DFT results

HSE06 predicts that a defect pair of a silicon atom occupying an aluminum lattice site and a carbon atom occupying an aluminum lattice site in corundum (alumina) (charge +1, spin 1/2, about C3 symmetry, nucleus: O with 1 C at 1.39 Å and 3 Al at 1.97 to 2.17 Å, 1.39 Å from the atom with the most spin, mean of 3 alike) has a smallest-magnitude principal value of the ¹⁷O hyperfine tensor of -0.19 MHz, an intermediate-magnitude principal value of the ¹⁷O hyperfine tensor of -3.07 MHz, a largest-magnitude principal value of the ¹⁷O hyperfine tensor of -42.5 MHz and a core-polarization contribution to the ¹⁷O isotropic hyperfine coupling constant of 8.12 MHz.
RPBE on rescaled r2SCAN geometries gives the Si–O complex, with Si substituting for Al and O sitting off-center in the Ni vacancy, in cubic nickel monoaluminide [Pm3̄m] (CsCl type structure, 108-site supercell) (remark: not checked against measurements; may include binding to the vacancy beside O; only an order of magnitude, with no vibrational entropy) a log10 of the equilibrium association constant K = [XY]/([X][Y]) in dilute solution at 100 °C (pair and free-solute concentrations per host atom) of 1.9 and a log10 of the equilibrium association constant K = [XY]/([X][Y]) in dilute solution at 400 °C (pair and free-solute concentrations per host atom) of 1.7.